PBE predicts that a (100) slab of PdPtS$_2$ (P2/m) (film thickness 21.4 Å) (remark: doubtful: the gap is so narrow that the bands may be crossed or inverted) has a calculated minimum vertical band gap of 0.053 eV.